DFT results

With r2SCAN meta-GGA, we obtain for a neutral Ga interstitial in La2IrPt3Ga4 in P-4m2 (30-atom cell, from the pure elements) a formation energy of 1.59 eV.
With SOGGA, we obtain for GaAlZn2Au4La2 in C222, no. 21 a volume of 20.2 Å³/atom.
With HSE06 hybrid DFT, we obtain for Ag2Pd9Nb in P4/mmm, no. 123 a density of states within about 0.4 eV of the Fermi level of 0.494 states/eV per atom.
Calculations on Ga2In3As2PSb2 in C2, no. 5 with PET-OMat-S (machine-learned potential) yield a longitudinal speed of sound in a polycrystal of 3.991 km/s, a transverse speed of sound in a polycrystal of 2.257 km/s and an elastic Debye temperature of 242.9 K.